{"compound": "gas-phase dissociative ionization e⁻ + Ge(NMe2) → Ge⁺ + NMe2 + 2 e⁻", "method": "CCSD(T)//ωB97X-D3(BJ)", "remark": "not checked against measurements", "thermodynamic threshold energy at 0 K [eV]": 11.03}
{"compound": "H_i near the m-HfO2(001)/a-SiO2 interface", "system": "5.6 Å into the monoclinic HfO2 from interface 2, bonded to 1 O at charge +1, bonded to 3 Hf at charge -1", "method": "HISS", "remark": "one site in one model; the H stays a proton, with its electrons on the stack's own atoms; its depth differs with its charge; the same calculation in HSE06 missed its lab check", "spacing of the (q/q−1) and (q+1/q) charge transition levels, U_eff = ε(q/q−1) − ε(q+1/q), at q = 0 [eV]": -3.08}
{"compound": "Al_i in amorphous Cu50Zr50", "system": "relaxed from the largest voids, mean over sites", "method": "r²SCAN", "remark": "not checked against measurements; a learned potential made the glass", "E_sol vs. bulk Al [eV]": -0.32}
{"compound": "coherent rutile TiO2/SiO2 multilayer with periodic (001) stacking", "system": "3 and 1 cation planes in turn, stress-free, space group Amm2, the ideal rutile cell's axes a ≤ b, single domain at 0 K and fixed strain", "method": "LDA", "remark": "the same calculation in r2SCAN+rVV10 missed its lab check; the cell is polar, so this may be a frozen ferroelectric's response; undoped rutile TiO2 comes out much too soft", "orientationally averaged static dielectric constant": 55.3, "static dielectric constant perpendicular to the layers": 85.2, "static dielectric constant along a": 40.3, "static relative permittivity along the b axis": 40.3, "static dielectric constant along c": 85.2}
{"compound": "[Fe(C2H4O7P2)(H2O)4]²⁻ dianion in the aqueous phase", "system": "octahedral, quintet, ligand bound by 2 phosphoryl O, protonated at alcohol O; ligand, in any protonation state: 1-hydroxyethane-1,1-diphosphonate", "method": "ωB97M-V/SMD//B3LYP-D4 with 12 explicit outer waters", "intrinsic atomic orbital charge summed over the explicit outer waters [e]": -0.54}
{"compound": "CrB-type calcium monosilicide", "space_group": "No. 63", "system": "r2SCAN structure, axes c < a < b", "method": "r2SCAN + Boltzmann transport with a constant mean free path", "remark": "this method missed its lab check; the mean Hall coefficient's sign depends on the scattering that is assumed; the bands' parts of the mean Hall coefficient nearly cancel, so unequal scattering could change even its sign; so anisotropic that a polycrystal's value can lie far from the mean", "ordinary low-field Hall coefficient RH for B ∥ a at 295 K (negative for electrons) [×10⁻¹⁰ m³/C]": -14.0, "ordinary low-field Hall coefficient RH for B ∥ b at 295 K (negative for electrons) [×10⁻¹⁰ m³/C]": 6.89, "ordinary Hall coefficient R0 in the low-field limit (T = 295 K, H ∥ c, negative for electrons) [×10⁻¹⁰ m³/C]": -0.987, "ordinary RH at 295 K (low-field limit, directional average, negative if electron-like) [×10⁻¹⁰ m³/C]": -2.68}
{"compound": "amorphous InGaZnO4", "system": "In atom (neighbours O at 2.03, 2.13, 2.17 and 2.21 Å; H at 1.78 Å; nearest metal Zn at 3.01 Å; 1.78 Å from the defect) at an O vacancy holding one H (charge +1; as H on metal; the missing O was bonded to 3 In; nearest metals In at 2.0 Å, In at 2.1 Å, In at 2.3 Å, Zn at 3.1 Å and In at 3.1 Å)", "method": "r²SCAN", "remark": "such values missed their lab check, which had only other elements; a learned potential made the glass", "¹¹⁵In quadrupolar coupling constant C_Q [MHz]": 397, "asymmetry parameter η of the electric field gradient tensor": 0.82}
{"compound": "amorphous Si3N4 surface with 4.3 NH2 nm⁻² and 4.3 NH nm⁻²", "system": "reaction NH2* + aniline → NHPh* + NH3, 1.16 nm² cell", "method": "rev-vdW-DF2//r2SCAN+rVV10", "remark": "r2SCAN+rVV10 missed its lab check on barriers; its edge-sharing tetrahedra may be unusually reactive; one patch of a glass that a learned potential made; the slab has a lower form", "apparent barrier (transition state vs. separated reactants) [eV]": 0.90}
{"compound": "adsorbate-free Ir(111)", "system": "surface Ir atom (bonded to H and 9 Ir, and to Si of the adsorbate; 0.2 Å above the adsorbate-free surface's top heavy atom; one of 4 alike) beside reacted Si2H6 (split into H2Si2 (on Ir) and 4 × H (on Ir)), coverage 0.98 per nm²", "method": "RPBE ΔSCF on r2SCAN+rVV10 geometries", "remark": "its lab check passed, but had no case like this; other products may be lower", "binding energy of the Ir 4f7/2 photoemission line (zero at the Fermi level, calibrated using one measured line) [eV]": 60.73, "Ir 4f7/2 binding energy shift relative to the substrate peak [eV]": -0.08}
{"compound": "hydrogen-terminated silicon (100)-(2×1) with singly capped dimer atoms and 5.1 × 10¹⁴ cm⁻² of bromine in place of hydrogen", "system": "recoil ejection of Br from the surface, kick along the outward normal to the Br atom, which has 1 Br-Si bond to the surface and is outermost, 1.18 nm² cell at 0 K", "method": "r²SCAN", "remark": "Bader's method divides the host's own bonds unreliably", "pre-recoil average Bader net charge of the silicon atoms bonded to it [e]": 0.56}
{"compound": "clean (2 × 1) Ge(001) surface", "system": "band of the rock of SiH3 bonded to Si (2 modes per cell) at the reacting site after the step Si2H6(g) → Si2H5* + H* (at neighbouring atoms of two dimers in one row (bare Ge and bare Ge)), 2.6 nm² cell", "method": "r2SCAN+rVV10", "remark": "the product may have lower forms", "intensity-weighted harmonic frequency ΣI_iω_i/ΣI_i [cm-1]": 509, "ω_harm (D in place of H) [cm-1]": 383}
{"compound": "the gas-phase ion-pair formation e⁻ + V(SH)4 → V(SH)3⁺ + SH⁻ + e⁻", "method": "PBE0-D3(BJ)//ωB97X-D3(BJ)", "remark": "not checked against measurements", "thermodynamic threshold energy at 0 K [eV]": 8.63}
{"compound": "a 5-layer stack of BN in Ab Ba Ac Ba Ab stacking", "system": "sites lettered from the bottom, anions in capitals", "method": "LDA", "remark": "not checked against measurements", "lattice parameter fixed to that of the isolated monolayer [angstrom]": 2.489, "electrostatic potential step Δφ across the slab (vacuum above minus below) [mV]": 0.0, "out-of-plane dipole moment per unit area P_2D (positive upward) [pC/m]": 0.000}
{"compound": "splitting of surface-bound AlF into adsorbed aluminum and fluorine atoms on Rh(211)", "method": "RPBE//rev-vdW-DF2", "remark": "this method puts whole depositions too far uphill", "ΔEr (each adsorbed species calculated separately) [eV]": 1.36}
{"compound": "CrCl3 + O channel of gas-phase CrOCl3 dissociation", "method": "r2SCAN-D4//ωB97X-D3(BJ)", "remark": "not checked against measurements", "0 K bond dissociation energy [eV]": 4.70}
{"compound": "Mg-doped polar orthorhombic Hf0.5Zr0.5O2 (Pca2₁) with Mg on 6.25% of cation sites and charge-compensating vacancies on 3.12% of O sites", "system": "(001) film at -2% biaxial strain, one quasi-random Hf15Zr15Mg2O62 cell", "method": "r²SCAN", "remark": "not checked against measurements", "a-axis lattice parameter [angstrom]": 5.132, "b [angstrom]": 4.955, "unit-cell dimension along the c axis [angstrom]": 5.154}
{"compound": "amorphous indium zinc oxide with an atomic In:Zn ratio of 1:3", "system": "O atom (neighbours Zn at 1.97 Å (which has 4 O), Zn at 2.05 Å (4 O), In at 2.15 Å (4 O), In at 2.21 Å (6 O); 3.51 Å from the defect) at an O vacancy (charge +1; the missing O was bonded to 1 In and 3 Zn; nearest metals In at 1.9 Å, Zn at 2.0 Å, Zn at 2.1 Å, Zn at 2.3 Å and Zn at 3.4 Å)", "method": "r²SCAN", "remark": "a learned potential made the glass; it may ionize in a larger cell; this form is never the stable one in HSE06", "site-projected s spin magnetisation (PAW sphere) [electrons]": 0.003, "α minus β p-electron population in the atom's PAW sphere [electrons]": 0.032}
{"compound": "gaseous Rh(acac)(chd)", "system": "name: (acetylacetonato)(1,3-cyclohexadiene)rhodium", "method": "PBE0-D3(BJ)//ωB97X-D3(BJ)", "remark": "not checked against measurements", "vertical IE [eV]": 7.13, "adiabatic ionization energy [eV]": 6.89, "EA (adiabatic) [eV]": 0.14, "VDE of the anion [eV]": 0.82}
{"compound": "a-TiO2 slab with 4.1 surface OH per nm²", "system": "reaction O-H* + TiCl4 → O-TiCl3* + HCl at a full inhibitor layer of butanethiol (bound by BuSH + OH* → C4H9S* + H2O; 2.7 per nm²), less one molecule per cell,, 1.46 nm² cell, gas at 10 Pa", "method": "transition-state theory on rev-vdW-DF2//r2SCAN+rVV10", "remark": "not checked against measurements; a higher saddle may lie on the way; an unconfirmed saddle; one patch of a glass that a learned potential made; with estimated vibrations", "Arrhenius activation energy for reaction from the adsorbed state (250 °C) [eV]": 0.78, "decadic logarithm of the rate coefficient in s⁻¹ for reaction out of the adsorbed state at 250 °C": 5.5, "lg of the reactive collision probability at the surface at 250 °C": -0.1}
{"compound": "ReO + Cl channel of gas-phase ReOCl dissociation", "method": "B2GP-PLYP-D3(BJ)//ωB97X-D3(BJ)", "remark": "not checked against measurements; a ground state's spin is unsure; lacks the spin-orbit correction", "0 K bond dissociation energy [eV]": 4.71}
{"compound": "a-InGaZnO (In:Ga:Zn = 1:3:6)", "system": "O atom (bonded to 1 Ga and 2 Zn; 3.07 Å from the defect) at an O vacancy holding two H (charge +2; as one H on metal and a hydroxyl; the missing O was bonded to 1 Ga and 3 Zn; nearest metals Ga at 1.8 Å, Zn at 2.1 Å, Zn at 2.3 Å, Zn at 2.8 Å and Zn at 3.3 Å)", "method": "HSE06 on r2SCAN geometries", "remark": "such values missed their lab check; a learned potential made the glass; the structure isn't a minimum in HSE06", "¹⁷O C_Q [MHz]": 4.33}
{"compound": "TiSi2", "space_group": "Fddd", "system": "Pd on Si's site, rich limits set by the pure elements or spontaneous vacancies, ignoring other compounds", "method": "r²SCAN", "remark": "not checked against measurements", "Pd impurity formation energy in the Ti-rich limit, referenced to bulk Pd [eV]": 0.36, "Pd impurity formation energy in the Si-rich limit, referenced to bulk Pd [eV]": 1.15}
{"compound": "amorphous SiO2 with 4.1 OH per nm²", "system": "reaction [C2H3O2]* + Ru(dmpd)2 → dmpd* + [C2H3O2]Ru(dmpd) (Ru(dmpd)2 = bis(2,4-dimethylpentadienyl)ruthenium) at a full inhibitor layer of acetic acid (bound by AcOH + OH* → C2H3O2* + H2O; 3.4 per nm²), less one molecule per cell,, 1.45 nm² cell", "method": "rev-vdW-DF2//r2SCAN+rVV10", "remark": "not checked against measurements; one patch of a glass that a learned potential made; the slab has a lower form", "reaction energy from the separated reactants to the separated products [eV]": 1.59}
{"compound": "SiON wet-etch step in which HF cleaves the Si-O bond of the model cluster Si(OSiH3)2(NH2)-OSiH3 in water", "system": "3 further explicit waters, etchant at 1 mol/L, associative path", "method": "ωB97M-V/SMD//B3LYP-D4", "remark": "this method missed its lab check; probably overstates the barrier, as another protonated group would leave first", "overall free-energy barrier ΔG‡ (25 °C, largest climb from the reactants or any earlier minimum) [kJ mol⁻¹]": 46.3, "per-bond log10 TST rate (rate in s⁻¹) for 1 M etchant at T = 25 °C": 4.7}
{"compound": "clean tungsten (110) surface", "system": "reaction Hf(OiPr)4 → C12H27HfO4* + H* (by C-H scission; Hf(OiPr)4 = tetraisopropoxohafnium) at a full inhibitor layer of bis(dimethylamino)dimethylsilane (bound by SiMe2(NMe2)2 → SiC4H12N* + C2H6N*; 1.3 per nm²), 1.48 nm² cell", "method": "r2SCAN+rVV10", "remark": "not checked against measurements; the inhibitors move aside, over an unknown barrier", "reaction energy from the separated reactants to the adsorbed products [eV]": -0.57}
{"compound": "wurtzite ZnO", "space_group": "P63mc", "system": "Na on Zn's site next to interstitial H, charge 0, Cs symmetry", "method": "RPBE at r2SCAN's lattice", "hydrogen–oxygen bond distance in the defect center [angstrom]": 0.979, "d(H···O) from the defect H to the closest acceptor it faces [angstrom]": 2.144}
{"compound": "TiN(111), with a full layer of O in the places of the next N, and H on one O in three", "system": "surface O atom (bonded to 3 Ti; 0.1 Å below the adsorbate-free surface's top heavy atom) beside reacted atomic H (turned into H2 (with H from the slab, with no bond to the surface)), coverage 1.08 per nm²", "method": "r2SCAN ΔSCF on r2SCAN+rVV10 geometries", "remark": "its lab check passed, but had no case like this; an idealized termination; other products may be lower", "binding energy of the O 1s photoemission line (zero at the Fermi level, calibrated using one measured line) [eV]": 530.09}
{"compound": "trisilylamine adsorbed on bare NiSi(010), in the setting Pnma, whose b is the shortest axis", "system": "coverage 0.89 per nm², reacted: split into Si3NH7 (on Ni and Si), H (on Si) and H (on Ni), 2 Si-H bonds opened", "method": "vdW-DF2", "remark": "not checked against measurements; the thin slab distorts; the surface is metastable, as it has a lower form; other products may be lower", "adsorption energy of the reacted state relative to the gas-phase molecule (negative if exothermic) [eV]": -0.75}
{"compound": "reaction step ScCl3* + Al(N(CH3)2)3* → ScCl2* + Al(N(CH3)2)3Cl* on Al3Sc(111) with both Al and Sc in the terminating layer", "method": "optB88-vdW//rev-vdW-DF2", "remark": "this method puts whole depositions too far uphill", "ΔEr (each adsorbed species calculated separately) [eV]": 0.62}
{"compound": "electron-impact cracking of Ru(C4H6)(CO)2 gas to Ru(C4H6)(CO)⁺ + CO + 2e⁻", "system": "ligand: butadiene", "method": "r2SCAN-D4//ωB97X-D3(BJ)", "remark": "not checked against measurements", "thermodynamic threshold energy at 0 K [eV]": 9.28}
{"compound": "clean Si0.25Ge0.75(001)-2×1", "system": "band of the Si-H stretch of SiH3 bonded to Si (the lower in wavenumber of 2 such; one mode per cell) at the reacting site after the step Si2H6(g) → Si2H5* + H* (at the two atoms of one dimer (bare Si and bare Si)), 2.5 nm² cell", "method": "GGA-PBEsol", "remark": "not checked against measurements; the product may have lower forms", "out-of-plane IR intensity per cell [km/mol]": 63}
{"compound": "Mo(CO)6 on the bare nickel (111) surface", "system": "coverage 1.20 per nm², intact", "method": "vdW-DF2", "remark": "the same calculation in r2SCAN+rVV10 missed its lab check; at best metastable, as a reacted form is lower in r2SCAN+rVV10", "electronic adsorption energy ΔE_ads, exothermic negative [eV]": -0.53}